The reaction O-SiH(NMe2)2* + OH → O-Si(NMe2)2(OH)* + H (ligand's substitution by a radical; following O-H* + SiH(NMe2)3 → O-SiH(NMe2)2* + HNMe2; the grafted Si is bonded to one O of the surface) on hydroxylated (101) surface of α-cristobalite SiO<sub>2</sub>, 4.9 OH nm⁻², all single silanols (1.63 nm² cell) was studied in ωB97M-V//r2SCAN+rVV10 (remark: not checked against measurements; a higher saddle may lie on the way; depends on whether the radical takes a hydrogen bond), where its apparent barrier referenced to separated reactants equals -1.49 eV, its reverse barrier from the adsorbed products equals 0.12 eV and its energetic span of the reaction path, desorption included (largest rise from any state to a later one) equals 0.00 eV.